Calculated properties

When vacancy-mediated lithium diffusion in Pd2Si (palladium silicide) (P-62m, hexagonal) (on Pd's site, paired with a vacancy of Pd) is calculated with r2SCAN (remark: not checked against measurements), the solute–vacancy binding enthalpy at 0 K (positive when the pair is bound) is 0.03 eV. When an O atom (bonded to 2 In and 2 Zn; 2.84 Å from the defect) at an O vacancy with one H 2.5 Å away (charge -1; as H on metal; the missing O was bonded to 3 In and 1 Zn; the metals nearest to the vacant site are In at 1.6 Å, In at 1.8 Å, Zn at 2.7 Å, In at 2.7 Å and In at 3.3 Å) in amorphous mixed oxide of indium, gallium and zinc in the atomic proportions 5:1:3 is calculated with HSE06 on r²SCAN geometries (remark: such values missed their lab check; a learned potential made the glass; metals trap two of the electrons, and in HSE06 such forms are almost never as stable as charge +1), the ¹⁷O NMR quadrupolar coupling parameter C_Q is 2.45 MHz. When intact adsorbed AlEt3 on amorphous HfO2 with 6.7 F per nm² (coverage 0.84 per nm²) is calculated with r²SCAN on r²SCAN+rVV10 geometries (remark: one small patch, and a learned potential made the glass; the surface is metastable, as it has a lower form), the change in the vacuum energy level from the adsorbate-free to the adsorbate-covered surface is -0.06 eV. When a molybdenum substitutional in diamond cubic Si (Fd-3m, cubic) (charge -1, 1 unpaired electron) is calculated with HSE06 (remark: from a small supercell, whose images affect the defect strongly; the force constants are rough), the radial force constant kr between Mo and each of its 4 nearest Si neighbours is 10.2 eV/Å². When amorphous indium gallium oxide with an atomic In:Ga ratio of 3:1 (defect-free) is calculated with HSE06 on r²SCAN geometries (remark: such values missed their lab check; a learned potential made the glass), the average absolute oxygen-17 quadrupole coupling constant C_Q (mean of 8 quenched samples) is 3.62 MHz, the mean absolute ¹⁷O quadrupolar coupling constant C_Q (minimum of 8 quenched samples) is 3.27 MHz, the maximum over 8 quenched structures of the average absolute quadrupolar coupling C_Q for ¹⁷O is 3.85 MHz, the 1σ dispersion of the mean absolute C_Q(¹⁷O) over 8 quenched samples is 0.19 MHz, the mean size of the quadrupole coupling C_Q of ⁷¹Ga, mean over 8 quenched samples is 16.8 MHz and the average magnitude of the ⁷¹Ga quadrupole coupling constant C_Q, minimum of 8 quenched samples is 15.0 MHz. When ferroelectric orthorhombic (Pca2_1) ZrO2(001) sandwiched between RuAl(110) electrodes under short-circuit conditions (8 cation planes thick, CsCl-type RuAl strained to fit the film, abrupt single-domain model, polarization counted from cubic fluorite, polarized from bottom to top, with one O moved from the film's outermost layer into the electrode at the bottom interface, one per 80 Å², neutral cell) is calculated with LDA on r²SCAN+rVV10 geometries (remark: the same calculation in r2SCAN+rVV10 missed its lab check), the E(O moved into electrode) − E(O on its original site) is 2.23 eV. We ran PBEsol on r²SCAN geometries on substitutional vanadium on an tantalum site in a-TaC (mean over sites) (remark: not checked against measurements; a learned potential made the glass; sites were chosen for an easy hop of the host's atom) and found that its energy barrier for hopping into an adjacent Ta vacancy is 1.23 eV. We ran PBEsol ΔSCF on r²SCAN geometries on a complex of chlorine replacing sulfur and a sulfur vacancy defect in zinc-blende SZn (F-43m, cubic) (charge +1, atom: Cl with 4 Zn at 2.50 to 2.85 Å, part of the defect) (remark: such values missed their lab check, which had only other elements) and found that its Cl 2p XPS chemical shift vs. Cl on the S site (q = +1) is -0.24 eV. We ran PBEsol ΔSCF on r²SCAN+rVV10 geometries on a C atom (in C4F6; bonded to 2 C and F) of reacted hexafluorobutadiene (inserted into a surface Ge-Si bond) on (OH + H)/Si0.5Ge0.5(100) (Si–OH and Ge–H on each dimer, alternate sides of the row) (coverage 0.82 per nm²) (remark: its lab check passed, but had no case like this; one random arrangement of the alloy; other products may be lower; less sure, as electrons probably drifted into a level that the hole pulls down) and found that its C 1s core-level binding energy (CLBE, from the surface's pre-adsorption vacuum level, aligned to one measured peak) is 292.04 eV. We ran r²SCAN+rVV10 on SiH(NMe2)3 adsorbed on bare hexagonal La2O3(0001) (coverage 0.83 per nm², intact) and found that its net charge of the adsorbed species by Bader partitioning is 0.11 e and its shift in the local vacuum level above the surface upon adsorption is -0.08 eV. When monoclinic (P21/c) Hf0.75Zr0.25O2 with Gd on 6.25% of the cation sites and compensating vacancies on 1.56% of the O sites (stress-free, one quasi-random Hf23Zr7Gd2O63 cell) is calculated with r²SCAN+rVV10, the Gd effective coordination number is 6.8, the average first-shell bond length of Gd is 2.293 Å, the Hf effective coordination number is 6.6, the average first-shell bond length of Hf is 2.124 Å, the Zr effective coordination number is 6.5 and the average first-shell bond length of Zr is 2.135 Å. We ran PBEsol + non-self-consistent spin-orbit coupling on rescaled r²SCAN geometries on a suspended (10-10)-oriented film, 0.44 nm in thickness, of Pt-Al compound Pt2Al3 (P-3m1, trigonal) (4 atomic layers, both faces Al-terminated) and found that its g(EF), electronic density of states per atom at the Fermi level is 0.319 states/(eV atom). When a complex of a carbon-on-silicon antisite and magnesium replacing silicon in 4H-CSi (P63mc, hexagonal) (4H polytype, charge 0, spin 1, on the hexagonal site of Si and the quasi-cubic site of Si, about C1 symmetry, nucleus: Si with 4 C at 1.86 to 1.89 Å, 1.86 Å from the atom with the most spin) is calculated with PBEsol on HSE06 geometries (remark: the ground state is unsure), the atomic spin population (Voronoi partitioning) is 0.012 electrons. We ran r²SCAN ΔSCF on an O atom (neighbours Ga at 1.85 Å (which has 4 O), Ga at 1.87 Å (4 O), Zn at 2.07 Å (5 O); 2.59 Å from the defect) at interstitial H (charge -1; as H on metal; nearest metals Zn at 1.7 Å, Zn at 1.7 Å, Ga at 2.6 Å, Ga at 3.0 Å and Zn at 3.4 Å) in amorphous gallium zinc oxide with an atomic Ga:Zn ratio of 1:1 (remark: not checked against measurements; a learned potential made the glass; the structure isn't a minimum in HSE06; usually not the lowest form at this charge; without the cell's charged background, about 0.2 eV higher per unit of positive charge) and found that its O 1s core-level binding energy shift relative to the O average in the defect-free film is 0.04 eV. When an O atom (bonded to 3 Ga and 1 Zn; 2.58 Å from the defect) at an O vacancy holding one H (charge +1; as H on metal; the missing O was bonded to 3 Ga; nearest metals Ga at 1.7 Å, Ga at 2.1 Å, Ga at 3.0 Å, Ga at 3.0 Å and Zn at 3.1 Å) in amorphous Ga-Zn oxide (Ga:Zn = 2:1) is calculated with LAK on r²SCAN geometries (remark: such values missed their lab check; a learned potential made the glass; the sign means little, as η is near 1), the ¹⁷O NMR quadrupolar coupling parameter C_Q is -2.65 MHz. When the dissociation of adsorbed SiClCH3 into adsorbed SiCH3 and Cl on the Co/Si-terminated CoSi2(110) surface is calculated with rev-vdW-DF2 (remark: not checked against measurements), the ΔEr (each adsorbed species calculated separately) is -0.39 eV.